Relaxed structures from a DFT study of interstitial O near the interface of Al2O3 on Al0.25Ga0.75N(0001)

They can include metastable forms and reference structures, such as a clean host or a free molecule. Learned potentials proposed many of the starting structures, and made any amorphous part.

A periodic cell (Al71Ga56H4N75O80, charge +2, net moment 2 μB), relaxed in r2SCAN:
286
Lattice="11.4785 0 0 -0.4415 11.47 0 -0.3357 -0.4538 23.5157" pbc="T T T"
N 3.503 0.895 0.028
N 5.592 3.209 0.006
N 8.727 2.408 0.14
N 2.533 4.017 0.107
N 10.95 4.805 0.109
N 7.848 5.511 0.064
N 0.801 10.091 0.055
N 0.349 1.686 0.18
N 4.715 6.297 0.205
N 6.926 8.597 0.187
N 3.955 9.328 0.245
N 6.566 0.153 0.269
N 1.738 7.088 0.283
N 10.043 7.851 0.329
N 9.127 10.923 0.327
Al 5.236 1.475 0.624
Ga 2.168 2.203 0.654
Ga 10.473 3.02 0.728
Ga 7.362 3.736 0.658
Ga 4.326 4.471 0.743
Ga 2.564 10.603 0.706
Ga 1.218 5.263 0.789
Ga 9.574 6.009 0.796
Ga 6.543 6.77 0.771
Al 3.491 7.578 0.839
Ga 0.354 8.354 0.842
Al 5.671 9.84 0.842
Ga 10.962 11.34 0.791
Al 8.3 0.725 0.856
Ga 8.669 9.097 0.891
N 5.265 1.423 2.553
N 8.263 0.689 2.744
N 2.146 2.18 2.669
N 10.519 2.977 2.698
N 7.414 3.746 2.671
N 4.311 4.49 2.726
N 6.517 6.806 2.737
N 3.396 7.569 2.739
N 5.654 9.902 2.743
N 2.552 10.669 2.697
N 1.241 5.305 2.762
N 9.615 6.021 2.76
N 0.393 8.313 2.793
N 8.72 9.096 2.817
N 10.958 11.374 2.751
Al 3.521 0.958 2.983
Al 6.532 0.188 3.295
Ga 0.356 1.7 3.319
Ga 8.735 2.485 3.329
Ga 5.662 3.213 3.267
Ga 2.545 3.978 3.314
Ga 7.835 5.518 3.34
Ga 4.75 6.288 3.337
Ga 3.866 9.375 3.339
Ga 10.945 4.754 3.366
Al 1.679 7.051 3.364
Ga 10.063 7.811 3.367
Ga 6.946 8.585 3.395
Ga 0.81 10.116 3.383
Ga 9.169 10.89 3.375
N 3.847 1.063 4.873
N 6.585 0.159 5.218
N 0.21 1.725 5.318
N 8.749 2.484 5.305
N 5.682 3.274 5.252
N 2.522 3.977 5.315
N 10.913 4.708 5.343
N 7.808 5.57 5.304
N 4.781 6.304 5.309
N 1.653 7.04 5.275
N 10.003 7.829 5.328
N 3.812 9.396 5.315
N 0.765 10.074 5.347
N 9.178 10.825 5.342
N 6.965 8.568 5.357
N 2.932 0.802 5.722
Ga 8.334 0.671 5.923
Ga 5.47 1.518 5.923
Ga 7.438 3.785 5.915
Ga 4.319 4.505 5.892
Ga 9.588 6.032 5.922
Al 6.517 6.812 5.907
Ga 3.426 7.555 5.917
Ga 0.291 8.282 5.942
Al 8.714 9.079 5.928
Ga 5.621 9.868 5.921
Ga 11.367 -0.106 5.973
Ga 1.83 2.37 6
Al 10.43 2.984 5.95
Ga 1.189 5.29 5.952
Al 2.429 10.391 6.069
N 5.144 1.445 7.823
N 4.243 4.468 7.833
N 6.517 6.801 7.798
N 8.743 9.097 7.828
N -0.049 -0.042 7.935
N 8.277 0.705 7.885
N 10.485 2.904 7.867
N 7.423 3.698 7.871
N 1.232 5.214 7.93
N 9.6 6.006 7.867
N 3.418 7.603 7.873
N 0.325 8.301 7.895
N 5.566 9.873 7.87
N 2.533 10.539 7.919
O 1.965 2.29 8.002
Ga 4.752 6.29 8.43
Ga 6.51 0.17 8.525
Ga 3.464 0.82 8.54
Al 8.725 2.448 8.483
Ga 5.622 3.245 8.466
Al 2.563 4.032 8.535
Ga 10.88 4.727 8.534
Ga 7.825 5.526 8.487
Ga 1.662 7.052 8.531
Ga 10.033 7.782 8.529
Ga 6.954 8.611 8.454
Al 3.867 9.327 8.524
Ga 9.177 10.873 8.521
Al 0.236 1.676 8.619
Ga 0.752 10.06 8.609
N 4.755 6.268 10.342
N 8.766 2.459 10.36
N 5.591 3.264 10.384
N 2.639 3.971 10.404
N 7.798 5.532 10.429
N 6.926 8.695 10.382
N 3.85 9.4 10.399
N 6.441 0.202 10.469
N 3.348 0.891 10.463
N 0.288 1.682 10.519
N 10.862 4.693 10.494
N 1.681 7.025 10.492
N 10.047 7.753 10.467
N 0.826 10.033 10.543
N 9.202 10.88 10.459
Ga 7.397 3.714 10.94
Ga 1.215 5.203 10.922
Al 4.379 4.558 11.015
Ga 6.491 6.861 10.984
Ga 3.484 7.583 11.009
Ga 8.733 9.1 11.028
Al 5.59 9.899 11.023
Ga 8.266 0.679 11.09
Ga 5.117 1.514 11.06
Ga 2.068 2.228 11.108
Al 10.437 2.935 11.084
Al 2.539 10.581 11.136
Ga -0.085 -0.198 11.237
Ga 9.522 6.008 11.204
Ga 0.32 8.24 11.186
H 8.28 0.654 12.62
O 1.176 4.993 12.737
O 6.597 7.35 12.738
O 7.326 3.35 12.758
O 4.748 4.765 12.76
O 3.875 7.474 12.797
O 9.068 8.952 12.839
O 5.333 9.915 12.753
O 4.71 2.028 12.851
O 10.393 2.977 12.892
O 2.586 10.794 12.911
O 1.858 2.425 13
O 8.997 6.099 13.022
O -0.257 10.726 13.017
O 0.234 7.864 13.065
Al 5.685 3.382 13.65
Al 8.155 7.641 13.584
Al 0.491 3.586 13.704
Al 5.323 8.297 13.726
Al 8.743 2.848 13.782
Al 3.998 6.029 13.826
Al 0.846 6.372 13.816
Al 4.158 10.746 13.858
Al 3.301 2.172 14.014
Al 10.569 9.176 13.992
Al 1.136 11.154 14.213
O 8.691 1.268 14.627
O -0.358 5.319 14.593
O 2.416 6.166 14.67
O 5.548 0.415 14.826
O 4.149 3.543 14.849
Al 9.34 5.696 14.818
O 6.969 8.564 14.771
O 5.11 6.776 14.934
O 4.238 9.31 14.88
O 3.102 0.678 15
O 9.622 7.597 14.991
O 0.443 0.8 15.082
O 6.702 2.913 15.09
O 9.033 3.947 15.076
O 0.748 9.638 15.127
O 9.473 10.19 15.141
Al 10.168 0.444 15.28
O 0.885 3.352 15.421
Al 7.051 1.083 15.455
O 7.533 5.855 15.522
Al 7.997 9.551 15.871
Al 6.519 7.233 16.031
Al 7.501 4.143 16.196
Al -0.104 4.746 16.348
Al 4.521 0.763 16.372
Al 2.363 6.363 16.439
O 7.264 11.019 16.433
Al 0.556 1.933 16.573
Al 4.348 3.873 16.596
Al 4.037 9.039 16.574
O 10.309 1.293 16.796
O 9.755 5.693 16.82
O 2.525 8.109 16.752
Al 0.996 9.114 16.785
O 0.733 6.174 16.854
Al 9.662 7.476 16.92
O 7.996 8.164 16.99
O 6.152 1.357 17.052
O 3.81 2.275 17.129
O 5.929 4.437 17.226
O 5.319 7.957 17.233
O 3.26 5.116 17.304
O 10.811 8.789 17.306
O 3.959 10.672 17.31
O -0.199 3.421 17.565
O 8.487 3.714 17.681
Al 7.158 0.309 17.956
O 1.52 1.338 18.012
Al 9.606 2.395 17.967
O 1.576 9.817 18.369
Al 9.082 5.257 18.565
O 8.484 1.122 18.671
Al 3.255 2.238 18.808
O 9.733 7.119 18.868
Al 5.891 4.559 19.049
Al 5.073 7.59 18.952
Al 10.278 9.218 18.978
Al 1.522 -0.079 19.107
O 5.901 10.716 19.105
O 2.107 3.598 19.237
Al 2.927 5.23 19.247
O 8.683 10.029 19.212
Al 4.089 10.578 19.222
O -0.629 10.93 19.187
Al 0.278 3.364 19.347
O 4.649 5.928 19.309
O 3.749 8.739 19.28
O 1.685 6.569 19.351
O 3.402 0.535 19.484
O 10.557 2.068 19.492
O 4.785 3.202 19.523
O 10.642 4.846 19.518
Al 1.95 8.371 19.523
Al 9.849 0.397 19.567
O 7.527 5.141 19.572
Al -0.176 6.583 19.699
Al 7.11 9.61 19.724
O 6.505 8.014 19.81
O 0.123 8.439 19.955
O 1.582 -0.339 21.028
O 6.708 1.989 21.211
O 0.539 3.52 21.23
O 3.039 5.058 21.177
O 3.988 10.538 21.201
O 9.297 0.53 21.296
O 2.048 8.587 21.349
O 3.406 2.21 21.436
Al 5.227 2.865 21.387
O 5.795 4.687 21.414
Al 3.186 0.384 21.524
O 8.925 3.774 21.47
Al 7.589 5.057 21.495
O 10.83 6.3 21.468
O 7.233 9.68 21.499
O 8.024 6.848 21.606
O 4.83 7.561 21.601
O 10.022 9.199 21.621
Al 0.469 9.515 21.61
Al 8.331 2.041 21.748
Al 2.238 3.566 21.726
Al 10.587 4.474 21.692
Al 6.63 7.994 21.747
Al 4.471 5.819 21.844
Al 3.676 8.92 21.885
Al 9.632 7.464 22.012
Al 8.749 10.396 22.018
H -0.014 1.203 22.674
H 6.293 -0.363 22.761
H 1.369 6.656 22.777

A periodic cell (Al71Ga56H4N75O80), relaxed in r2SCAN:
286
Lattice="11.4785 0 0 -0.4415 11.47 0 -0.3357 -0.4538 23.5157" pbc="T T T"
N 3.496 0.887 0.02
N 5.578 3.182 0.03
N 8.724 2.402 0.14
N 2.526 3.996 0.132
N 10.947 4.802 0.107
N 7.842 5.499 0.061
N 0.801 10.092 0.052
N 0.362 1.69 0.206
N 4.711 6.288 0.205
N 6.923 8.592 0.182
N 3.953 9.324 0.246
N 6.548 0.158 0.302
N 1.737 7.083 0.274
N 10.04 7.848 0.32
N 9.122 10.922 0.32
Al 5.193 1.455 0.711
Ga 2.188 2.175 0.74
Ga 10.472 3.016 0.74
Ga 7.35 3.724 0.679
Ga 2.569 10.614 0.748
Ga 4.322 4.463 0.768
Ga 1.215 5.26 0.803
Ga 9.568 6.006 0.804
Ga 6.538 6.765 0.78
Al 3.488 7.574 0.847
Ga 0.354 8.355 0.844
Ga 10.961 11.341 0.801
Al 8.294 0.721 0.868
Ga 8.668 9.096 0.898
Al 5.667 9.834 0.858
N 5.21 1.388 2.646
N 8.264 0.686 2.744
N 2.161 2.16 2.74
N 10.505 2.988 2.692
N 7.393 3.735 2.676
N 4.306 4.486 2.731
N 6.516 6.8 2.736
N 3.397 7.556 2.733
N 5.662 9.887 2.744
N 2.559 10.657 2.698
N 10.958 11.38 2.746
N 1.229 5.312 2.757
N 9.604 6.024 2.759
N 0.391 8.312 2.782
N 8.725 9.098 2.815
Al 6.538 0.17 3.328
Al 3.491 0.91 3.3
Ga 0.342 1.712 3.342
Ga 8.724 2.482 3.343
Ga 5.638 3.192 3.309
Ga 2.536 3.986 3.339
Ga 10.937 4.76 3.377
Ga 7.827 5.508 3.354
Ga 4.748 6.281 3.358
Al 1.679 7.057 3.371
Ga 10.069 7.816 3.378
Ga 6.953 8.579 3.409
Ga 3.869 9.361 3.369
Ga 0.82 10.12 3.387
Ga 9.18 10.895 3.397
N 3.779 0.71 5.149
N 6.644 0.129 5.221
N 0.165 1.782 5.296
N 8.728 2.494 5.305
N 5.647 3.235 5.268
N 2.495 4.059 5.304
N 10.901 4.734 5.346
N 7.807 5.558 5.309
N 4.793 6.286 5.318
N 1.657 7.071 5.271
N 10.036 7.849 5.33
N 3.852 9.333 5.316
N 0.836 10.129 5.324
N 7.002 8.551 5.36
N 9.228 10.837 5.351
Ga 8.351 0.668 5.928
Ga 5.373 1.421 5.877
Ga 7.396 3.763 5.919
Ga 4.303 4.486 5.899
Ga 9.586 6.056 5.925
Al 6.523 6.805 5.911
Ga 3.437 7.558 5.929
Ga 0.341 8.355 5.935
Al 8.745 9.096 5.929
Ga 5.637 9.856 5.911
Ga -0.032 -0.055 5.965
Ga 1.799 2.449 5.998
Al 10.402 3.008 5.951
Ga 1.175 5.34 5.959
Al 2.553 10.602 5.976
N 2.831 1.012 6.291
N 5.265 1.429 7.822
N 4.231 4.452 7.842
N 6.527 6.796 7.803
N 8.765 9.105 7.829
N -0.015 -0.013 7.932
N 8.321 0.702 7.891
N 10.441 2.937 7.866
N 7.419 3.712 7.875
N 1.216 5.277 7.937
N 9.599 6.027 7.87
N 3.445 7.563 7.885
N 0.332 8.326 7.888
N 5.604 9.853 7.867
N 2.596 10.42 7.89
O 1.789 2.48 8.084
Ga 3.461 0.821 8.232
Ga 5.619 3.22 8.443
Ga 4.763 6.262 8.428
Ga 6.978 8.607 8.444
Ga 6.546 0.159 8.51
Al 8.713 2.456 8.476
Al 2.529 4.068 8.543
Ga 10.88 4.743 8.522
Ga 7.832 5.525 8.48
Ga 1.67 7.088 8.524
Ga 10.056 7.799 8.517
Al 3.902 9.296 8.508
Ga 9.222 10.885 8.504
Al 0.22 1.724 8.611
Ga 0.821 10.088 8.558
N 3.343 0.907 10.326
N 4.768 6.269 10.349
N 8.762 2.467 10.36
N 5.593 3.273 10.375
N 2.642 4.006 10.42
N 7.808 5.534 10.43
N 6.947 8.69 10.382
N 3.879 9.393 10.396
N 6.461 0.196 10.468
N 0.27 1.69 10.525
N 10.864 4.702 10.494
N 1.688 7.039 10.501
N 10.064 7.76 10.466
N 0.842 10.049 10.518
N 9.216 10.883 10.452
Ga 7.392 3.714 10.926
Ga 1.215 5.218 10.92
Ga 5.09 1.504 10.967
Ga 2.083 2.221 11.024
Al 4.382 4.56 11.008
Ga 6.502 6.863 10.971
Ga 3.495 7.591 10.996
Ga 8.75 9.107 11.009
Al 5.608 9.899 11.007
Ga 8.274 0.681 11.076
Al 10.434 2.942 11.074
Al 2.562 10.62 11.054
Ga -0.067 -0.186 11.204
Ga 9.531 6.016 11.189
Ga 0.338 8.267 11.167
H 8.319 0.674 12.609
O 1.157 4.987 12.742
O 6.594 7.34 12.738
O 5.356 9.905 12.746
O 4.72 2.011 12.811
O 7.332 3.36 12.756
O 4.743 4.76 12.765
O 3.872 7.473 12.796
O 9.065 8.961 12.833
O 10.397 2.98 12.892
O 2.606 10.827 12.859
O 1.868 2.409 12.966
O 8.998 6.108 13.02
O -0.25 10.723 13.002
O 0.232 7.874 13.065
Al 5.684 3.365 13.621
Al 8.153 7.647 13.567
Al 0.522 3.543 13.669
Al 5.32 8.293 13.709
Al 8.749 2.853 13.767
Al 3.992 6.03 13.817
Al 0.834 6.372 13.804
Al 4.167 10.744 13.819
Al 3.316 2.147 13.962
Al 10.571 9.188 13.962
Al 1.142 11.161 14.181
O 8.689 1.277 14.63
O -0.37 5.364 14.617
O 2.407 6.164 14.667
O 5.542 0.41 14.811
O 4.145 3.507 14.836
Al 9.331 5.705 14.809
O 6.963 8.561 14.767
O 5.1 6.775 14.934
O 4.229 9.314 14.862
O 3.095 0.676 14.984
O 9.596 7.606 14.997
O 0.44 0.81 15.055
O 6.691 2.908 15.083
O 9.026 3.953 15.068
O 0.759 9.657 15.124
O 9.477 10.194 15.13
Al 10.17 0.447 15.26
Al 7.044 1.083 15.441
O 0.866 3.355 15.402
O 7.522 5.852 15.535
Al 8.003 9.545 15.855
Al 6.51 7.235 16.022
Al 7.494 4.136 16.187
Al -0.115 4.743 16.337
Al 4.508 0.754 16.353
Al 2.355 6.351 16.436
O 7.26 11.011 16.416
Al 0.555 1.93 16.555
Al 4.345 3.855 16.579
Al 4.027 9.034 16.554
O 2.514 8.102 16.74
O 10.312 1.279 16.785
O 9.745 5.696 16.829
Al 0.994 9.124 16.778
O 0.741 6.14 16.898
Al 9.649 7.478 16.917
O 6.145 1.343 17.04
O 7.986 8.171 16.992
O 3.807 2.263 17.129
O 5.924 4.415 17.224
O 5.309 7.955 17.226
O 3.27 5.109 17.289
O 10.811 8.784 17.302
O 3.951 10.664 17.297
O -0.209 3.41 17.55
O 8.485 3.703 17.672
Al 7.156 0.296 17.939
O 1.508 1.323 17.994
Al 9.609 2.386 17.952
O 1.574 9.814 18.366
Al 9.075 5.25 18.56
O 8.483 1.112 18.653
Al 3.265 2.236 18.812
O 9.726 7.127 18.871
Al 5.065 7.583 18.947
Al 5.885 4.546 19.048
Al 10.274 9.206 18.981
Al 1.519 -0.081 19.104
O 5.897 10.709 19.093
O 2.101 3.592 19.207
Al 2.925 5.217 19.246
O 8.677 10.024 19.201
Al 4.081 10.574 19.217
O -0.634 10.921 19.186
Al 0.276 3.363 19.336
O 4.645 5.919 19.301
O 3.743 8.734 19.268
O 1.692 6.562 19.363
O 3.397 0.53 19.472
O 10.555 2.062 19.482
O 4.781 3.192 19.525
O 10.642 4.845 19.497
Al 1.948 8.367 19.525
Al 9.844 0.391 19.56
O 7.521 5.129 19.569
Al -0.177 6.576 19.69
Al 7.105 9.603 19.719
O 6.497 8.009 19.803
O 0.125 8.43 19.95
O 1.58 -0.341 21.022
O 6.707 1.992 21.209
O 0.542 3.524 21.22
O 3.038 5.033 21.178
O 3.981 10.532 21.193
O 9.287 0.525 21.286
O 2.048 8.588 21.346
O 3.398 2.204 21.43
Al 5.22 2.852 21.415
O 5.788 4.676 21.416
O 8.927 3.768 21.463
Al 7.583 5.047 21.508
O 10.82 6.29 21.455
O 7.23 9.674 21.491
Al 3.179 0.378 21.552
O 8.017 6.841 21.598
O 4.821 7.553 21.592
O 10.016 9.194 21.606
Al 0.472 9.517 21.622
Al 10.587 4.468 21.705
Al 8.327 2.037 21.759
Al 2.232 3.552 21.763
Al 6.623 7.989 21.752
Al 4.463 5.809 21.853
Al 3.671 8.919 21.9
Al 9.626 7.459 22.008
Al 8.744 10.392 22.019
H 0.035 1.217 22.7
H 6.245 -0.325 22.792
H 1.369 6.651 22.769

A periodic cell (Al71Ga56H4N75O80, charge -1, net moment 1 μB), relaxed in r2SCAN:
286
Lattice="11.4785 0 0 -0.4415 11.47 0 -0.3357 -0.4538 23.5157" pbc="T T T"
N 0.788 10.078 0.029
N 8.726 2.396 0.141
N 2.529 3.993 0.12
N 10.952 4.795 0.117
N 7.847 5.495 0.06
N 0.359 1.68 0.192
N 4.715 6.283 0.202
N 6.926 8.586 0.181
N 3.962 9.311 0.227
N 6.56 0.144 0.266
N 1.74 7.073 0.276
N 10.04 7.841 0.32
N 9.123 10.914 0.319
Al 5.214 1.454 0.654
Ga 2.186 2.169 0.716
Ga 7.353 3.72 0.682
Ga 2.563 10.59 0.704
Ga 10.476 3.005 0.752
Ga 4.322 4.456 0.767
Ga 1.223 5.248 0.818
Ga 9.572 6 0.816
Ga 6.541 6.76 0.787
Al 3.492 7.567 0.85
Ga 0.356 8.345 0.848
Ga 10.963 11.335 0.805
Al 8.293 0.712 0.874
Ga 8.67 9.09 0.905
Al 5.668 9.831 0.856
N 5.247 1.407 2.554
N 2.542 10.618 2.626
N 8.26 0.677 2.746
N 2.171 2.144 2.701
N 10.515 2.973 2.699
N 7.399 3.731 2.675
N 4.308 4.477 2.725
N 6.518 6.795 2.739
N 3.4 7.546 2.731
N 5.659 9.888 2.74
N 10.96 11.373 2.744
N 1.241 5.29 2.768
N 9.609 6.014 2.766
N 0.392 8.295 2.783
N 8.727 9.092 2.819
Al 3.521 0.88 3.167
Al 6.517 0.177 3.34
Ga 8.729 2.471 3.35
Ga 5.639 3.179 3.302
Ga 0.368 1.7 3.365
Ga 2.546 3.95 3.359
Ga 10.945 4.745 3.391
Ga 7.829 5.501 3.364
Ga 4.747 6.272 3.364
Al 1.686 7.041 3.378
Ga 10.072 7.808 3.39
Ga 6.95 8.58 3.414
Ga 3.861 9.365 3.374
Ga 0.825 10.111 3.386
Ga 9.181 10.893 3.409
N 3.975 0.495 4.877
N 6.65 0.135 5.236
N 0.194 1.778 5.304
N 8.735 2.489 5.307
N 5.635 3.209 5.263
N 2.51 4 5.317
N 7.805 5.543 5.317
N 4.795 6.272 5.321
N 1.661 7.045 5.276
N 10.039 7.84 5.338
N 3.859 9.299 5.318
N 0.852 10.114 5.318
N 10.907 4.723 5.355
N 7.005 8.545 5.361
N 9.234 10.835 5.358
Ga 8.347 0.665 5.938
Ga 5.282 1.392 5.87
Ga 7.384 3.739 5.922
Ga 4.304 4.475 5.912
Ga 9.59 6.042 5.933
Al 6.523 6.799 5.916
Ga 3.436 7.546 5.94
Ga 0.354 8.349 5.937
Al 8.747 9.093 5.934
Ga 5.634 9.855 5.908
Al 2.596 10.656 5.94
Ga -0.011 -0.058 5.978
Al 10.415 2.99 5.959
Ga 1.194 5.308 5.971
Ga 1.797 2.436 6.159
O 2.591 0.866 6.394
N 5.139 1.436 7.819
N 6.527 6.804 7.807
N 8.752 9.103 7.834
N -0.052 -0.027 7.946
N 8.278 0.706 7.901
N 10.433 2.928 7.875
N 7.4 3.701 7.88
N 4.243 4.49 7.855
N 9.596 6.018 7.878
N 3.437 7.581 7.898
N 0.325 8.325 7.892
N 5.588 9.859 7.868
N 2.586 10.467 7.906
N 1.22 5.282 7.95
N 1.898 2.414 8.146
Ga 3.284 0.922 8.326
Ga 5.589 3.214 8.442
Ga 4.761 6.281 8.435
Ga 6.965 8.618 8.444
Ga 6.474 0.184 8.492
Al 8.704 2.453 8.48
Ga 10.888 4.73 8.522
Ga 7.823 5.519 8.478
Ga 1.664 7.089 8.529
Ga 10.049 7.797 8.515
Al 3.876 9.329 8.511
Ga 9.198 10.89 8.506
Al 0.25 1.72 8.622
Al 2.544 4.063 8.575
Ga 0.816 10.095 8.551
N 3.333 0.899 10.429
N 8.75 2.47 10.367
N 5.582 3.272 10.384
N 7.799 5.535 10.432
N 4.766 6.28 10.359
N 6.936 8.697 10.385
N 3.863 9.398 10.409
N 6.439 0.204 10.46
N 2.65 4.035 10.472
N 10.859 4.7 10.501
N 1.678 7.045 10.513
N 10.052 7.761 10.469
N 0.828 10.052 10.529
N 9.198 10.887 10.46
N 0.251 1.684 10.559
Ga 7.379 3.714 10.927
Ga 1.209 5.223 10.932
Ga 5.076 1.506 10.992
Ga 2.07 2.235 11.022
Al 4.383 4.572 11.022
Ga 6.498 6.87 10.969
Ga 3.487 7.596 10.999
Ga 8.739 9.111 11.006
Al 5.593 9.907 11.003
Ga 8.252 0.682 11.069
Al 10.424 2.94 11.078
Al 2.546 10.618 11.086
Ga -0.08 -0.179 11.206
Ga 9.524 6.014 11.184
Ga 0.327 8.273 11.164
H 8.274 0.682 12.605
O 6.588 7.341 12.741
O 5.349 9.904 12.749
O 4.732 2.021 12.845
O 7.331 3.377 12.767
O 4.751 4.77 12.781
O 1.123 4.988 12.759
O 3.861 7.472 12.805
O 9.055 8.969 12.836
O 10.389 2.984 12.903
O 2.59 10.801 12.903
O 1.867 2.413 12.988
O 8.992 6.115 13.024
O -0.262 10.729 13.014
O 0.219 7.883 13.074
Al 5.686 3.38 13.631
Al 8.146 7.654 13.565
Al 0.525 3.522 13.666
Al 5.312 8.289 13.707
Al 8.747 2.861 13.77
Al 3.979 6.03 13.827
Al 0.817 6.378 13.809
Al 4.165 10.734 13.826
Al 3.319 2.158 13.974
Al 10.563 9.2 13.955
Al 1.139 11.165 14.186
O 8.682 1.284 14.634
O -0.386 5.406 14.651
O 2.391 6.167 14.677
O 5.536 0.4 14.822
Al 9.316 5.715 14.81
O 6.954 8.562 14.771
O 4.137 3.526 14.851
O 5.092 6.774 14.941
O 4.227 9.307 14.87
O 3.088 0.697 15.007
O 9.569 7.615 15.007
O 0.433 0.817 15.057
O 6.684 2.911 15.096
O 9.022 3.96 15.077
O 0.754 9.666 15.137
O 9.471 10.198 15.133
Al 10.164 0.451 15.258
Al 7.036 1.084 15.442
O 0.839 3.366 15.407
O 7.512 5.851 15.545
Al 7.998 9.544 15.854
Al 6.501 7.237 16.024
Al 7.491 4.137 16.197
Al -0.132 4.747 16.345
Al 4.498 0.756 16.357
Al 2.34 6.345 16.445
O 7.257 11.012 16.416
Al 0.546 1.933 16.556
Al 4.345 3.859 16.591
Al 4.018 9.027 16.559
O 2.502 8.097 16.747
O 10.304 1.276 16.787
O 9.729 5.704 16.848
Al 0.985 9.127 16.783
O 0.736 6.122 16.939
Al 9.633 7.484 16.922
O 6.139 1.34 17.045
O 7.973 8.178 17.002
O 3.806 2.268 17.144
O 5.924 4.416 17.239
O 5.302 7.953 17.23
O 3.268 5.113 17.297
O 10.805 8.78 17.308
O 3.944 10.66 17.299
O -0.221 3.407 17.555
O 8.481 3.699 17.679
Al 7.154 0.293 17.939
O 1.496 1.321 17.993
Al 9.605 2.384 17.957
O 1.572 9.814 18.367
Al 9.073 5.249 18.567
O 8.478 1.11 18.656
Al 3.273 2.24 18.829
O 9.722 7.141 18.887
Al 5.065 7.58 18.949
Al 10.262 9.192 18.992
Al 1.51 -0.082 19.101
Al 5.888 4.548 19.063
O 5.894 10.704 19.09
O 2.098 3.592 19.208
Al 2.925 5.218 19.247
O 8.669 10.025 19.194
Al 4.077 10.57 19.212
O -0.641 10.912 19.187
Al 0.271 3.363 19.337
O 4.645 5.918 19.302
O 3.743 8.73 19.264
O 1.696 6.562 19.374
O 3.395 0.528 19.467
O 10.552 2.058 19.487
O 4.786 3.192 19.532
O 10.641 4.848 19.492
Al 1.949 8.366 19.524
Al 9.839 0.384 19.56
O 7.527 5.13 19.574
Al -0.175 6.573 19.69
Al 7.101 9.598 19.715
O 6.501 8.002 19.798
O 0.129 8.428 19.951
O 1.577 -0.346 21.011
O 6.715 1.997 21.197
O 0.541 3.526 21.218
O 3.043 5.031 21.176
O 3.982 10.527 21.178
O 9.285 0.518 21.286
O 2.052 8.589 21.34
O 3.392 2.202 21.411
Al 5.227 2.854 21.42
O 5.794 4.681 21.405
Al 3.177 0.373 21.537
O 8.934 3.766 21.467
Al 7.59 5.045 21.517
O 10.823 6.286 21.457
O 7.226 9.671 21.487
O 8.019 6.838 21.598
O 4.827 7.546 21.58
O 10.003 9.186 21.587
Al 0.467 9.509 21.611
Al 10.591 4.465 21.722
Al 8.331 2.034 21.763
Al 2.233 3.551 21.757
Al 6.626 7.984 21.755
Al 4.467 5.806 21.855
Al 3.678 8.913 21.888
Al 9.627 7.453 22.011
Al 8.74 10.386 22.021
H 0.015 1.205 22.686
H 6.281 -0.365 22.76
H 1.369 6.635 22.771
N 3.164 0.424 23.508
N 5.248 2.737 23.508
